With PET-MAD-S 1.6 (machine-learned potential), we obtain for BaMgPd2Zn intermetallic (I-4m2) a formation energy of -0.59 eV/atom. With PBEsol, we obtain for Pb2HgSn2S5 (R-3m) a formation energy of -0.42 eV/atom. With PBEsol, we obtain for In2AlGa3As4Sb2 (Cm) a formation energy of -0.16 eV/atom. Calculations on zirconium niobium tungsten carbide (ZrNbW2C2) (Pm) with SevenNet-0 (machine-learned potential) yield a formation energy of -0.37 eV/atom. Calculations on Hf2RhNi (P4/mmm) with vdW-DF-cx yield a formation energy of -0.63 eV/atom. With r2SCAN, we obtain for CsRbH2S2 (Pm) a formation energy of -0.92 eV/atom. With OFR2, we obtain for VRh intermetallic (Pm-3m) a formation energy of -0.21 eV/atom. With HSE06, we obtain for lithium silver sulfide (LiAgS) (F-43m) a formation energy of -0.77 eV/atom. Calculations on Mn2FePb intermetallic (P4/mmm) with vdW-DF-cx yield a formation energy of 0.45 eV/atom. With r2SCAN, we obtain for rubidium sodium indium silicide (RbNaIn2Si2) (P4mm) a formation energy of -0.01 eV/atom. With r²SCAN+SOC, we obtain for BaPdAlIn intermetallic (R3m) a formation energy of -0.60 eV/atom. With LDA, we obtain for Ba2ZrTiS6 (Fm-3m) a formation energy of -1.90 eV/atom. With r²SCAN+rVV10, we obtain for PbBiO2Cl (Cmcm) (remark: doubtful: it includes the strain energy of another functional's geometry) a formation energy of -1.54 eV/atom. Calculations on NbMn intermetallic (Pm-3m) with LDA yield a formation energy of -0.14 eV/atom. With r2SCAN, we obtain for BaSrCu4O6 (C2/m) a formation energy of -1.47 eV/atom. With PBEsol, we obtain for zirconium tin nitride (ZrSn5N8) (R-3m) (remark: doubtful: two programs disagree under PBEsol) a formation energy of -0.16 eV/atom.